At the DFT (r2SCAN) level, HfCoRbS3 (space group P21/m, no. 11) shows a volume of 23 Å³ per atom.